Calculated properties

| Crystal | Space group | System | Theory | Seebeck coefficient at room temperature and a carrier concentration of 1e+18 cm⁻³ [uV/K] | Seebeck coefficient at room temperature and a carrier concentration of 1e+19 cm⁻³ [uV/K] | Seebeck coefficient at room temperature and a carrier concentration of 1e+20 cm⁻³ [uV/K] | Seebeck coefficient at room temperature and a carrier concentration of 1e+21 cm⁻³ [uV/K] |
|---|---|---|---|---|---|---|---|
| magnesium molybdenum oxide Mg3MoO6 | R3, no. 146 | electron transport | HSE06 + SOC | -726 | -528 | -331 | -152 |